Computed values

## Na₄RbBr₅ (C2/m, #12)
r2SCAN+rVV10 shifted to the HSE06 gap results
direct-transition absorption onset at α = 1 × 10⁴ cm⁻¹: 5.37 eV
calculated offset of the absorption onset above the band gap: 0.02 eV
direct-transition absorption onset at α = 10 × 10⁴ cm⁻¹: 6.13 eV
α_direct at λ = 589 nm: 0.00 per μm
ideal solar cell efficiency for a 0.5 μm thick absorber with direct absorption only: 0.0 %

## Rb3LaU2Te6 (C2/m)
r2SCAN+rVV10 results
shortest U–Te bond length: 3.19 Å
shortest La–Te bond length: 3.24 Å
shortest Rb–Te bond length: 3.62 Å

## Nb2VS4 (C2/m)
HSE06 results
calculated bandgap: 0.00 eV

## Zn₅Au₄Ni (P4/mmm, #123)
r2SCAN results
R at λ = 450 nm: 59 %
R at λ = 550 nm: 63 %
R at λ = 633 nm: 70 %
R at λ = 650 nm: 73 %

## Bi₂Sr₅Te₂S₆ (P3̄m1, #164)
r2SCAN+rVV10 results
B: 39.5 GPa

## W2RhPt6 (C2/m)
r2SCAN results
shortest W–Pt bond length: 2.71 Å
minimum Pt–Pt interatomic distance: 2.72 Å
shortest Rh–Pt bond length: 2.72 Å

## AuCuCs₂Br₂Cl₄ (I4/mmm, #139)
r2SCAN+rVV10 results
principal component of the electric field gradient at the cesium site: 1.88 ×10²¹ V/m²
asymmetry parameter of the electric field gradient at Cs: 0.00
size of the Cs NMR quadrupolar coupling CQ: 0.156 MHz
maximum cesium nuclear quadrupole resonance (NQR) frequency: 0.033 MHz
principal component of the electric field gradient at the copper site: -5.16 ×10²¹ V/m²
asymmetry parameter of the electric field gradient at Cu: 0.00

## UCe₂Tl₃Se₆ (C2/m, #12)
HSE06 results
calculated smallest direct gap: 1.54 eV

## NpAg₃F₈ (I4/mmm, #139)
r2SCAN+U results
per-atom electron population of the occupied F(2p) states: 5.6
occupied F 2p band center relative to the Fermi level: -3.84 eV

## Mg6In5Al (Immm)
r2SCAN results
shortest Mg–In bond length: 3.05 Å
shortest Mg–Al bond length: 3.10 Å

## PdRuMo₂ (I4/mmm, #139)
r2SCAN results
absorption cross section per particle volume (C_abs/V) for a small sphere immersed in water, 400 to 700 nm: 7.4 μm²/μm³
absorption cross section per particle volume (C_abs/V) for a small sphere immersed in water, 700 to 1350 nm: 2.9 μm²/μm³

## jagüéite (Pd₃Cu₂Se₄)
HSE06 results
calculated bandgap: 0.00 eV

## CsCl-type ruthenium monosilicide
r2SCAN results
average Bader volume of Ru: 15.1 Å^3
average Bader volume of Si: 9.6 Å^3

## Ni₉MnSc₂ (P4/mmm, #123)
r2SCAN results
principal component of the electric field gradient at the scandium site: 0.01 ×10²¹ V/m²
principal component of the electric field gradient at the manganese site: -0.41 ×10²¹ V/m²
asymmetry parameter of the electric field gradient at Mn: 0.00
size of the Mn NMR quadrupolar coupling CQ: 3.31 MHz
maximum manganese nuclear quadrupole resonance (NQR) frequency: 0.992 MHz

## AlIn₃ (R3̄m, #166)
r2SCAN results
L* (CIELAB colour): 97
a* (CIELAB colour): 0.00
color parameter b*: 0.00
chroma (C*ab): 0.00

## C₅H₆N₂O₄ (C2/c, #15)
r2SCAN + spin-orbit coupling results
energy separation of the spin-split valence bands: 0.00 meV
spin-splitting coefficient αVB: 0.00 eV Å
spin splitting of the conduction band: 0.00 meV
coefficient α of the linear-in-k spin splitting in the conduction band: 0.00 eV Å

## C₄H₄CuIN₂S (P1̄, #2)
r2SCAN+rVV10 shifted to the HSE06 gap results
n(0): 2.10
ε_inf: 4.43
real refractive index (589 nm): 2.36
optical birefringence (λ → ∞): 0.347
birefringence Δn at 589 nm: 0.399
direct-transition absorption onset at α = 1 × 10⁴ cm⁻¹: 2.13 eV

## Fe₆OF₁₁ (Amm2, #38)
r2SCAN+U results
me* along a: 6.2 m_0

## Mo₇W (R3̄m, #166)
r2SCAN results
absorption cross section per particle volume (C_abs/V) for a small sphere immersed in water, 400 to 700 nm: 8.9 μm²/μm³
absorption cross section per particle volume (C_abs/V) for a small sphere immersed in water, 700 to 1350 nm: 4.7 μm²/μm³

## FeY₂ (C2/m, #12)
r2SCAN results
N(EF): 0.73 per eV per atom

## Ga₃AuNi₄ (P4/mmm, #123)
r2SCAN results
formation energy from the elements: -0.28 eV/atom

## NbK₂Cl₄F₂ (C2/m, #12)
r2SCAN+rVV10 shifted to the HSE06 gap results
calculated offset of the absorption onset above the band gap: 0.52 eV
direct-transition absorption onset at α = 10 × 10⁴ cm⁻¹: 3.22 eV
α_direct at λ = 589 nm: 0.00 per μm
ideal solar cell efficiency for a 0.5 μm thick absorber with direct absorption only: 2.1 %

## Bi₅O₇Br (Cmce, #64)
r2SCAN+rVV10 shifted to the HSE06 gap results
refractive index na at 589 nm: 2.35
refractive index along the b axis at 589 nm: 2.36
RI at 589 nm (along c): 2.33

## Mn2PdTe6 (P-31m)
r2SCAN+rVV10 results
remark: metallic, and in good metals electrons carry most of the heat
bulk/shear modulus ratio: 2.37
compressional wave velocity: 3.01 km/s
vt: 1.56 km/s
average sound velocity: 1.75 km/s
Debye temperature: 177 K
κph,min: 0.39 W/(m·K)